We ran DFT (r2SCAN) on a neutral Au vacancy in Au3Ag (P63/mmc) (24-atom cell) and found that its density of states within about 0.4 eV of the Fermi level is 0.257 states/eV per atom.

When a (100)-oriented surface of ZnNi₂Mn (I4/mmm) (3.7 Å thick) is calculated with HSE12s, the net moment is 1.51 μB/atom.

When Al₆RhIr₅ (Cmmm) is calculated with SevenNet-0 (machine-learned potential) (remark: without LO-TO splitting), the top optical phonon is 399 cm-1.

When W on the As site in Cu₃AsS₄ (P4̄3m) (substituted fraction x = 1/4) is calculated with optPBE-vdW, the density of states within about 0.4 eV of the Fermi level is 0.378 states/eV per atom.

We ran DFT (r2SCAN) on a (101̄0) slab of Au₆Ca₂Sb (with a thickness of about 11 Å, orientation given in the ordered crystal's own axes) and found that its density of states within about 0.2 eV of the Fermi level is 0.331 states/eV per atom.

We ran hybrid DFT (HSE06) on Sn₃Cr₁₂Si (Fm3̄) and found that its calculated band gap is 0.00 eV.

When InY₂La (I4̄m2) is calculated with MACE-MPA-0 (machine-learned potential), the bulk modulus is 42 GPa.

When MnMgF₄ (P2₁/c) is calculated with hybrid DFT (HSE06), the lattice constant a is 5.713 Å, the lattice constant b is 4.797 Å and the lattice constant c is 5.699 Å.

When a (100)-oriented surface of orthorhombic perovskite OsNaO₃ (5.4 Å thick) is calculated with DFT (r2SCAN), the work function is 4.77 eV.

When a (010)-oriented surface of NiNbTi (Ima2) (6.1 Å thick) is calculated with r2SCAN+rVV10, the work function is 3.56 eV.

When a (010)-oriented surface of SnCuBa (C2/m) (8.7 Å thick) is calculated with r2SCAN+SOC, the work function is 3.26 eV.

When MoSn₃Zr₂Se₁₂ (P312) is calculated with rev-vdW-DF2, the volume is 25.1 Å³/atom.